Simulation summary

Rh$_2$Ni$_7$ [#69]
functional: HSE06
remark: doubtful: the cell isn't fully relaxed
volume: 12.0 Å³ per atom

Zr$_6$PdSe$_2$ [#189], external pressure of 15 GPa
functional: r2SCAN+SOC
volume: 18.3 Å³ per atom

MoPt2Se3Te3 [P3m1]
functional: rev-vdW-DF2
volume: 23.3 Å³ per atom

Pb$_2$CGe [#160]
functional: PBEsol
volume: 24.6 Å³ per atom

Ru$_4$Rh$_3$ [#139]
functional: PBEsol
volume: 13.4 Å³ per atom

BiTeF [#186]
functional: PET-MAD-S 1.6+D3(BJ) (machine-learned potential)
volume: 27.0 Å³ per atom

MgZnHg$_2$SeTe$_3$ [#6]
functional: HSE06
volume: 31.5 Å³ per atom

Ca$_4$MgTe$_5$ [#166], external pressure of 1.5 GPa
functional: r2SCAN
volume: 30.3 Å³ per atom

CrPd2 [P21/m], +2.4% biaxial strain in the (001) plane
functional: PBEsol
volume: 14.3 Å³ per atom

MgBePbGeAs$_4$ [#5]
functional: HSE06
volume: 23.9 Å³ per atom

CoPdSi [P4/nmm]
functional: r2SCAN
volume: 13.5 Å³ per atom

BaYSe$_2$H [#123]
functional: r2SCAN
volume: 26.5 Å³ per atom